HSE06@PBE predicts that neutral As_In in AlIn₃SbAs₃ in R3m (32-atom supercell) has a computed largest E_g near the Fermi energy of 0.851 eV and a computed energy separation between the highest filled and lowest empty states of 0.851 eV.

PBE0@PBE predicts that zircon-type hafnium orthosilicate(110) surface (9.4 Å thick film) has an electron affinity (EA) of 2.61 eV.